monoclinic Rb2Tl2Al3F13 (P2/m, monoclinic) / r2SCAN+rVV10 / computed least direct gap: 5.46 eV
orthorhombic TlNO3 (Pnma, orthorhombic) / r2SCAN+rVV10 / formation energy: -0.6 eV per atom; vs experiment: TlNO3 (orthorhombic, Pnma): formation enthalpy = -242 kJ/mol (298 K)
NaSrFeIrO6 (R3) / r2SCAN+U / density: 6.49 g/cm³ / energy above competing phases: 2 meV/atom
monoclinic SrBeGeO4 (Cc, monoclinic) / hybrid DFT (HSE06) / volume: 13 Å³ per atom
cubic Rb2Sn2S3 (I213, cubic) / r2SCAN+rVV10 / shear modulus: 2.6 GPa / Young's modulus: 7.4 GPa
tetragonal K10Pt5Cl24 (P4/mmm, tetragonal) / HSEsol / computed least direct gap: 1.71 eV / computed band gap with spin-orbit coupling: 1.65 eV / density: 3.27 g/cm³ / energy above competing phases: 40 meV/atom
H3B7O9 (R3), no spin / DFT (PBE) / computed least direct gap: 5.77 eV
monoclinic Ca2YSbO6 (P21/c, monoclinic) / hybrid DFT (HSE06) / computed least direct gap: 6.10 eV